DFT results

compound  system  method  remark  result
gaseous HfF4(OH2)⁺  doublet, in loosely held pieces, cation of: aquatetrafluorohafnium  ωB97X-D3(BJ)  DFT may falsely share the charge between the ion's pieces  shortest Hf-F distance 1.872 Å; Hf-O distance 4.390 Å
gaseous HfF4(PH3)⁺  doublet, in loosely held pieces, cation of: tetrafluoro(phosphine)hafnium  ωB97X-D3(BJ)  -  shortest Hf-F distance 1.883 Å; Hf-P distance 4.303 Å
gaseous HfF4(NCMe)⁻  doublet, anion of: (acetonitrile)tetrafluorohafnium  ωB97X-D3(BJ)  -  shortest Hf-F distance (center to ligand) 1.957 Å; longest Hf-F distance (center to ligand) 1.984 Å; Hf-N distance 2.121 Å; smallest F-Hf-F angle 91 degrees; largest F-Hf-F angle 174 degrees; smallest F-Hf-N angle 87 degrees
gaseous HfF4(PH3)⁻  doublet, anion of: tetrafluoro(phosphine)hafnium  ωB97X-D3(BJ)  -  shortest Hf-F distance (center to ligand) 1.970 Å; longest Hf-F distance (center to ligand) 1.986 Å; Hf-P distance 2.675 Å; smallest F-Hf-F angle 93 degrees; largest F-Hf-F angle 163 degrees; smallest F-Hf-P angle 83 degrees